formula & symmetry & functional & B_0 [GPa] \\
\hline
tetragonal cobalt aluminum silicide (Co2AlSi) & No. 123 & r²SCAN & 219 \\
ZrAl3-type InPd3 & No. 139 & r²SCAN & 162 \\
orthorhombic Nb-Rh-Ir compound Nb3Rh2Ir3 & No. 47 & r²SCAN & 278 \\
PdTeSe & P3m1 & r2SCAN+rVV10 & 68 \\